Simulation summary

Compound	Symmetry	Theory	Remark	Result
BaAuInGe2	I4mm	HSE06 hybrid DFT	without LO-TO splitting	maximum zone-center phonon frequency (no LO-TO splitting) 169 cm-1
Pt<sub>2</sub>ZnCu<sub>5</sub>	I4/mmm, No. 139	HSE06 hybrid DFT	-	atomic volume 13 A^3/atom
ordered Hf<sub>0.5</sub>Ti<sub>0.5</sub>C	Pmmn, No. 59	HSE06 hybrid DFT	-	Debye temperature (elastic) 679.7 K
Ta<sub>3</sub>Co<sub>2</sub>In<sub>3</sub>	P-62m, No. 189	HSE06 hybrid DFT	-	calculated energy gap 0.0 eV